Computed values

r²SCAN+SOC gives FePt (I41/amd) an orbital moment per Fe atom (M ∥ c) of 0.070 μ_B, an orbital moment per Pt atom (M ∥ c) of 0.107 μ_B, an orbital moment μL of Fe for spins parallel to the a axis of 0.089 μ_B and an orbital moment μL of Pt for spins parallel to the a axis of 0.100 μ_B.
r²SCAN+SOC predicts that AcFe2RhO6(O2) (P2/m) has a μ_orb of Fe (spins ∥ [1 −0.01 −0.62]) of 0.027 μ_B, a μ_orb of Rh (spins ∥ [1 −0.01 −0.62]) of -0.014 μ_B, a μ_orb of Fe (spins ∥ [0.01 1 0]) of 0.024 μ_B and a μ_orb of Rh (spins ∥ [0.01 1 0]) of 0.050 μ_B.
r²SCAN+SOC predicts that CoNi5Pd12 (Cmmm) has a Co orbital moment for magnetization along the b axis of 0.093 μ_B.
r²SCAN+SOC predicts that Mn2Co2NiRhAl2 (P-4m2) has an orbital moment per Mn atom (M ∥ c) of 0.017 μ_B and an orbital moment μL of Mn for spins parallel to the a axis of 0.017 μ_B.
r²SCAN+SOC predicts that FeCo7 (P4/mmm) has an orbital moment per Fe atom (M ∥ c) of 0.056 μ_B and an orbital moment μL of Fe for spins parallel to the a axis of 0.057 μ_B.
r²SCAN+SOC gives delafossite CuFeO2 (R-3m) a Fe orbital moment for magnetization along [1 2 −4] of 0.024 μ_B and an orbital moment μL of Fe for spins parallel to the a axis of 0.017 μ_B.
r²SCAN+SOC gives Zr3Mn2Ga (P4/mmm) an orbital moment per Mn atom (M ∥ c) of -0.003 μ_B and an orbital moment μL of Mn for spins parallel to the a axis of 0.002 μ_B.
r²SCAN+SOC predicts that CoPd2 (I4/mmm) has an orbital moment μL of Pd for spins parallel to the a axis of 0.026 μ_B.
r²SCAN+SOC gives TaFeNiRu (Pmmm) a Ta orbital moment for magnetization along the b axis of -0.014 μ_B, a Fe orbital moment for magnetization along the b axis of 0.063 μ_B, a Ni orbital moment for magnetization along the b axis of 0.001 μ_B, a Ru orbital moment for magnetization along the b axis of 0.014 μ_B and an orbital moment per Fe atom (M ∥ c) of 0.041 μ_B.
r²SCAN+SOC gives CoNi2Rh (I4/mmm) an orbital moment per Rh atom (M ∥ c) of 0.072 μ_B and an orbital moment μL of Rh for spins parallel to the a axis of 0.069 μ_B.
r²SCAN+SOC gives Mg3MnS4 (P-43m) an orbital moment μL of Mn for spins parallel to the a axis of 0.005 μ_B and a Mn orbital moment for magnetization along the b axis of 0.005 μ_B.
r²SCAN+SOC predicts that Cr2Te3 (R-3) has an orbital moment per Te atom (M ∥ c) of 0.027 μ_B and an orbital moment μL of Te for spins parallel to the a axis of 0.027 μ_B.